Zr₆CoAs₂ (space group P6̄2m, no. 189), (213̄0) slab, no spin by r2SCAN meta-GGA → surface energy 1.7 J/m2
HfNb₂Re (space group Immm, no. 71), (103) slab by r2SCAN meta-GGA → surface energy 2.7 J/m2
GeO (space group P2₁2₁2₁, no. 19), (100) slab by r2SCAN meta-GGA → surface energy 0.4 J/m2
Sm₅Zn₄In (space group P4/mmm, no. 123), (111) slab by r2SCAN meta-GGA → surface energy 1.1 J/m2
Ti₂Sn₃O₁₀ (space group P4̄2₁m, no. 113), (100) slab by r2SCAN meta-GGA → surface energy 1.2 J/m2
Sr₂GeSe₄ (space group P2₁/m, no. 11), (112̄) slab by r2SCAN+rVV10 → surface energy 0.5 J/m2
SnGe3 (space group P-4m2), (103) surface by r2SCAN+rVV10 → surface energy 1.0 J/m2
Ti₁₁B₂₄As (space group R3̄m, no. 166), (011̄1) slab by r2SCAN meta-GGA → surface energy 2.8 J/m2
CaMn2Ge2 (space group I4/mmm), (001) surface by r2SCAN meta-GGA → surface energy 1.2 J/m2
Ag₃InGa₂Se₆ (space group I4̄, no. 82), (103) slab by r2SCAN+rVV10 → surface energy 0.5 J/m2
TaBe (space group Cmcm), (010) surface by r2SCAN meta-GGA → surface energy 2.9 J/m2
Zr₆Rh₇Ga₁₆ (space group Fm3̄m, no. 225), (211) slab by r2SCAN meta-GGA → surface energy 1.6 J/m2
alpha-Co₂Si, (100) slab by r2SCAN meta-GGA → surface energy 2.3 J/m2
Y₃Ni₁₉B₁₀ (space group C2/m, no. 12), (110) slab, no spin by r2SCAN meta-GGA → surface energy 2.1 J/m2
Y3ZnC3 (space group Pmma), (101) surface by r2SCAN+D4 (remark: perhaps lowered by a distortion) → surface energy 1.3 J/m2
W₂C (space group Pbcn, no. 60), (102) slab by DFT (PBEsol) → surface energy 3.0 J/m2